Computed values

With rev-vdW-DF2, we obtain for H₂ adsorbed on Rh(211) with an O precoverage of 7.5 nm⁻² (surface cell area 1.07 nm²) an adsorbate net charge from Bader charge analysis of 0.03 e, a work-function difference between the surface with and without the adsorbate of -0.07 eV and an upper end of the adsorbate's harmonic vibrational spectrum of 2305 cm^-1.

Calculations on Al on Zr's site next to W on Hf's site in HfZrO4 (Pc) (polar orthorhombic phase, Hf and Zr in alternate (001) planes, charge -2, spin 3/2, about C1 symmetry, nucleus: Hf with 7 O at 2.05 to 2.23 Å, 3.44 Å from the atom with the most spin) with DD-PBE0 on HSE06 geometries yield a spin density integrated over the atom's Voronoi cell of 0.008 electrons.

With DFT (PBEsol), we obtain for Ge on Nb's site at the 1/2⟨111⟩ edge dislocation in Nb (Im-3m) (Burgers vector 1/2⟨111⟩, line along ⟨112⟩, glide plane (110), one defect per 8.0 Å of line) a nearest-neighbor distance of Ge in the bulk of 2.83 Å and a net charge on the germanium atom from Löwdin population analysis, in the bulk of -0.50 e.

Calculations on a Ga substitutional on Ti (Ga_Ti) in rutile (TiO₂) (total magnetic moment 2 μB for q = +1 and 1 μB for q = 0) with HSE06 hybrid DFT (remark: depends on the cell's size; such energies were too low in their lab check) yield a vertical luminescence energy for conduction-band electron capture, initial defect charge +1 of 1.75 eV.

With PBEsol on r2SCAN geometries, we obtain for an Y atom inserted into amorphous TaB₂ (relaxation started from the biggest holes in the network, averaged over sites) (remark: not checked against measurements; a learned potential made the glass) a heat of solution relative to bulk Y of 0.59 eV.

Calculations on an O atom (bonded to 3 In and 1 Ga; 3.86 Å from the defect) at an O vacancy holding one H (charge +1; as H on metal; the missing O was bonded to 4 In; nearest metals In at 2.0 Å, In at 2.2 Å, In at 2.3 Å, In at 2.6 Å and In at 3.6 Å) in amorphous oxide of In and Ga in the atomic ratio 2:1 with HSE06 on r2SCAN geometries (remark: such values missed their lab check; a learned potential made the glass) yield an oxygen-17 quadrupolar coupling C_Q of -2.01 MHz.

Calculations on an O atom (neighbours Zn at 1.94 Å (which has 4 O), Zn at 1.97 Å (4 O), Zn at 1.98 Å (4 O), Zn at 2.05 Å (3 O); 2.85 Å from the defect) at an O vacancy (charge 0; the missing O was bonded to 4 Zn; nearest metals Zn at 1.3 Å, Zn at 1.7 Å, Zn at 1.8 Å, Zn at 2.9 Å and Zn at 3.5 Å) in amorphous oxide of Ga and Zn in the atomic ratio 1:5 with r2SCAN with half a core hole (remark: such values missed their lab check; a learned potential made the glass) yield an O K-edge NEXAFS onset shift referenced to the same atom without the defect of -0.49 eV and a shift in the center of gravity of the O K-edge absorption relative to the same atom without the defect of -0.04 eV.

With RPBE ΔSCF on r2SCAN+rVV10 geometries, we obtain for a surface Mo atom (bonded to 10 Mo, and to Cl of the adsorbate; 0.1 Å above the adsorbate-free surface's top heavy atom; one of 2 alike) beside intact adsorbed SiMeCl3 on adsorbate-free Mo (110) facet (adsorbed at a surface density of 0.89 × 10¹⁴ per cm²) (remark: its lab check passed, but had no case like this; at best metastable, as a reacted form is lower) an E_B(Mo 3d5/2) (E_F = 0, calibrated to one experimental line) of 227.72 eV and a molybdenum 3d5/2 core-electron binding energy shift (ΔCEBE) from the same level in the substrate of -0.18 eV.

With r2SCAN+rVV10, we obtain for barium and tungsten co-doped Hf₀.₅Zr₀.₅O₂, antipolar orthorhombic phase (Pbca), at 6.25% and 6.25% of cation sites, respectively (cell and ions relaxed to zero stress, single Hf₁₄Zr₁₄Ba₂W₂O₆₄ SQS cell) (remark: not checked against measurements) a calculated bandgap energy (counting any defect levels) of 2.40 eV.

With r2SCAN+rVV10, we obtain for the band of the twist of NH2 bonded to Hf and Si (mixed with the wag of NH2 bonded to Hf and Si; 2 modes per cell) at the reacting site after the step N-H* + HfCl4 → N-HfCl3* + HCl on NH₂/NH-terminated β-Si₃N₄(0001) (6.0 NH₂ nm⁻², 6.0 NH nm⁻²) (cell area 1.5 nm²) (remark: such values missed their lab check in r2SCAN+rVV10; the product may have lower forms) a harmonic frequency ω of the band's lowest-frequency mode of 963 cm^-1 and a highest harmonic normal-mode frequency within the band of 978 cm^-1.

With r2SCAN meta-GGA, we obtain for the vacancy–N complex (V_In–N_O) in InGaZnO₄ (P2/m) (Ga and Zn ordered in rows, charge +1, C1 symmetry, local vibrational mode: the 2nd highest of 3 found about its light atoms, an asymmetric O-N-O stretch) (remark: its lab check passed, but had no case like this; the defect has a further local mode, which wasn't calculated) a Δω_harm (¹⁴N → ¹⁵N at the defect N) of -14.7 cm^-1.

With r2SCAN molecular dynamics, we obtain for one impact of a neutral 5 eV F atom on Si(100)-(2×1) with Br-saturated dimers (1 Br on each dimer Si) (at normal incidence onto a 0 K slab, aimed 0.1 Å from the highest Si, flight line 0.77 Å from Br (2.1 Å above the top) and 0.10 Å from Si (at the top), depth below the top host atom, heights above it negative) (remark: one trajectory, not a mean) an E_k(slab) after 1.2 fs of 0.00 eV, an E_k(slab) after 9.7 fs of 0.00 eV, an E_k(slab) after 18 fs of 0.01 eV, an E_k(slab) after 26.5 fs of 0.03 eV, an E_k(slab) after 31.2 fs of 0.41 eV and an E_k(slab) after 40.4 fs of 1.95 eV.

Calculations on the reaction CH3CNC(CH)CH2* → CH2C(CH)N* + CH3C* on Al/Cu-terminated θ-CuAl2(101) with RPBE//rev-vdW-DF2 (remark: the surface itself rearranges) yield a forward barrier E_a,fwd, referenced to the adsorbed reactant of 1.19 eV.

With rev-vdW-DF2, we obtain for CH₃CHCHC(CH₃)O on Al/Cu-terminated η2-CuAl(001) (axis setting b < c < a) a shortest C-Al distance (adsorbate C, surface Al) of 2.04 Å, a shortest O-Al distance (adsorbate O, surface Al) of 1.81 Å, a maximum C–C bond distance in the adsorbate of 1.53 Å and an intramolecular C–O bond length of the adsorbed species of 1.32 Å.

Calculations on S_O near the interface of monolayer MoS₂ capped with amorphous HfO₂ (distance to interface 2 = 1.4 Å, in a-HfO₂, Hf coordination number 3) with TASK (remark: one site in one model; a nearby site is lower; a lower state of another sort isn't counted; includes a wider rearrangement of the stack; the same calculation in HSE06 missed its lab check) yield a defect effective U parameter centered on charge state +2 of 1.75 eV.

Calculations on the reaction cod* → cyclo[CH₂CH₂CHCHCH₂CHCHCH]* + H* on Ir(100) (cod: 1,5-cyclooctadiene) with RPBE//rev-vdW-DF2 (remark: not checked against measurements) yield a ΔE_rxn (species adsorbed separately) of -0.58 eV.